Simulation summary

[LC-ωPBE-D3(BJ)/SMD//B3LYP-D4] peracetic-acid oxidation of the Si-C linkage in Si(OH)F₂-CH₂SiH₃, a molecular model of SiC or SiCO, in aqueous solution, extra explicit H2O: 3, etchant: 1 mol/L, reaction type: multistep oxidation (remark: this method missed its lab check; the change with temperature is unreliable): log10 of the Eyring rate per bond in s⁻¹ (80 °C, 1 mol/L of etchant) = -10.5
[harmonic transition-state theory on RPBE//rev-vdW-DF2] reaction SiH2Cl2* → SiH2Cl* + Cl* on Si-terminated IrSi(011) (axes b < a < c) precovered with 2.5 CH2CHCH2 per nm², cell cross-section 1.57 nm^2 (remark: DFT didn't follow the whole path; the reactant is unbound in this method, so this means little): log10 of the forward rate constant in s⁻¹ (200 °C) = -1.0, log10 of the forward rate constant in s⁻¹ (300 °C) = 1.2, log10 of the forward rate constant in s⁻¹ (400 °C) = 2.6
[HSE06] monoclinic ZrO₂, Mn atom occupying a Zr lattice site, total spin moment of 3 μB in the 0 charge state and 4 μB in the -1 charge state (remark: such barriers missed their lab check, and real ones can be far lower): Marcus capture barrier (electron capture at charge 0) = 0.84 eV
[HSE06] theta-Al₂O₃, Mg atom occupying an Al lattice site, charge +1, spin 1, on the Al site with 6 O at a mean 1.93 Å, about Cs symmetry, nucleus: O with 3 Al at 1.77 to 1.87 Å, 2.62 Å from the atom with the most spin, mean of 2 alike: isotropic ¹⁷O hyperfine coupling a = -5.48 MHz, axial ¹⁷O hyperfine coupling b (A∥ = a + 2b) = -5.36 MHz, quadrupole coupling eQVzz/h of ¹⁷O = 3.82 MHz, field-gradient asymmetry η = 0.38, net spin on the atom (in its Voronoi cell) = 0.059 electrons, net s spin on the atom (in its PAW sphere) = 0.002 electrons